linear response in PBEsol run on CaCoNiSi2 in I-4m2, no. 119 finished: EPC constant λ = 0.23